| Compound | Symmetry | Functional | Volume [Å³/atom] |
|---|---|---|---|
| Ta3WC3 | R3m, rhombohedral | GGA-PBEsol | 12 |